Computed values

aluminium monosulfide (AlS) (No. 225) by GGA-PBEsol -> bulk modulus B 78 GPa
Ga1 Mg1 Pd1 (No. 189) by PET-OMAD-S (machine-learned potential) -> bulk modulus B 91 GPa
In3 Li1 Na2 Nb3 Rh3 (No. 44) by HSE -> bulk modulus B 140 GPa
Co1 Mn1 Ru1 V1 (No. 216) by PET-OMat-S (machine-learned potential) -> bulk modulus B 218 GPa
Au3 Ni2 Pd1 Sn6 (No. 164) by GGA-PBEsol -> bulk modulus B 111 GPa
Ba2 Cu1 Pt3 (No. 166) by SevenNet-0 (machine-learned potential) -> bulk modulus B 91 GPa
Au1 Br2 K3 (No. 71) by GGA-PBEsol -> bulk modulus B 14 GPa
Ti2InS (R-3m) by GGA-PBEsol -> bulk modulus B 108 GPa
NbRhAs (Pnma) by r²SCAN -> bulk modulus B 216 GPa
Ag1 Au1 Sr1 (No. 62) by PET-OMat-S (machine-learned potential) -> bulk modulus B 46 GPa
MgZrSe2 (P63/mmc) by GGA-PBEsol -> bulk modulus B 90 GPa
P1 Se1 Si1 Te1 Y4 (No. 10) by PET-OMat-S (machine-learned potential) -> bulk modulus B 68 GPa